a-InGaZnO4, Ga atom (bonded to 4 O and 1 H; to 4 O without the defect; 1.71 Å from the defect) at interstitial H (charge -1; as H on metal; nearest metals Zn at 1.7 Å, Ga at 1.7 Å, Zn at 2.7 Å, Ga at 3.2 Å and Ga at 3.2 Å) | HSE06 on r²SCAN geometries (remark: such values missed their lab check; a learned potential made the glass; usually not the lowest form at this charge) | C_Q(⁷¹Ga): 18.4 MHz
a-Ga2O3, Ga atom (bonded to 5 O; 3.46 Å from the defect) at interstitial H (charge -1; as H on metal; nearest metals Ga at 1.6 Å, Ga at 2.8 Å, Ga at 2.9 Å, Ga at 3.0 Å and Ga at 3.2 Å) | HSE06 on r²SCAN geometries (remark: such values missed their lab check; a learned potential made the glass; usually not the lowest form at this charge) | C_Q(⁷¹Ga): 13.3 MHz
amorphous In-Ga-Zn-O (In:Ga:Zn = 1:4:1), Ga atom (bonded to 5 O; to 4 O without the defect; 3.17 Å from the defect) at an O vacancy holding two H (charge +2; as one H on metal and a hydroxyl; the missing O was bonded to 1 In and 2 Ga; nearest metals Ga at 1.6 Å, Ga at 2.0 Å, In at 2.6 Å, Ga at 3.2 Å and Ga at 3.3 Å) | r²SCAN (remark: such values missed their lab check; a learned potential made the glass) | C_Q(⁷¹Ga): -20.4 MHz | asymmetry parameter η of the electric field gradient tensor: 0.67
amorphous In-Ga mixed oxide with a molar In-to-Ga ratio of 1:5, Ga atom (bonded to 5 O; to 4 O without the defect; 3.57 Å from the defect) at interstitial H (charge -1; as a hydroxyl; nearest metals Ga at 2.4 Å, Ga at 2.7 Å, In at 2.7 Å, Ga at 2.9 Å and Ga at 3.6 Å) | HSE06 on r²SCAN geometries (remark: such values missed their lab check; a learned potential made the glass; metals trap two of the electrons, and in HSE06 such forms are almost never as stable as charge +1; includes a lasting rearrangement of the glass) | C_Q(⁷¹Ga): 11.4 MHz
amorphous In-Ga mixed oxide with a molar In-to-Ga ratio of 3:1, Ga atom (with a share of the trapped electrons; neighbours O at 1.85, 1.88 and 1.93 Å; nearest metal In at 2.56 Å; 4.25 Å from the defect) at interstitial H (charge -1; as a hydroxyl; nearest metals In at 2.7 Å, In at 2.7 Å, In at 2.7 Å, Ga at 2.8 Å and In at 3.2 Å) | HSE06 on r²SCAN geometries (remark: such values missed their lab check; a learned potential made the glass; metals trap two of the electrons, and in HSE06 such forms are almost never as stable as charge +1; includes a lasting rearrangement of the glass) | C_Q(⁷¹Ga): -13.6 MHz | asymmetry parameter η of the electric field gradient tensor: 0.52
amorphous Ga-Zn mixed oxide with a molar Ga-to-Zn ratio of 5:1, Ga atom (bonded to 5 O at 1.89 to 2.13 Å), non-defective cell, melt-quench realization 1 | HSE06 on r²SCAN geometries (remark: such values missed their lab check; a learned potential made the glass) | C_Q(⁷¹Ga): -18.3 MHz
amorphous In-Ga-Zn-O (In:Ga:Zn = 3:1:1), Ga atom (bonded to 5 O at 1.88 to 2.01 Å), non-defective cell, melt-quench realization 3 | r²SCAN with semicore states (remark: such values missed their lab check; a learned potential made the glass) | C_Q(⁷¹Ga): -12.6 MHz
amorphous In-Ga-Zn-O (In:Ga:Zn = 1:3:2), Ga atom (bonded to 4 O at 1.81 to 1.89 Å), non-defective cell, melt-quench realization 5 | HSE06 on r²SCAN geometries (remark: such values missed their lab check; a learned potential made the glass) | C_Q(⁷¹Ga): 21.8 MHz